DFT results

Formula  Symmetry  Method  Remark  Energy of mixing from HfPtNiZn and ZrPtNiZn in the F-43m structure [meV/atom]
Hf2ZrPt3Ni3Zn3  Imm2  DFT-LDA  doubtful: it includes the strain energy of another functional's geometry  -0.328
Zn3Ni3Pt3Zr2Hf  Imm2  HSE06 hybrid DFT  doubtful: the cell and its end members may not have kept one structure  0.073